{"compound": "PCl3 adsorbed on Ru(0001), with a full layer of H in fcc hollows", "system": "coverage 0.99 per nm², intact", "method": "vdW-DF2", "shortest interfacial P-Ru bond, adsorbate P to substrate Ru [angstrom]": 2.33}
{"compound": "PF3 on Ru/Si-terminated RuSi(110) (CsCl prototype)", "method": "rev-vdW-DF2", "nearest-neighbour P_ads–Ru_surf distance [angstrom]": 2.21, "internal F-P bond length of the adsorbate [angstrom]": 1.58}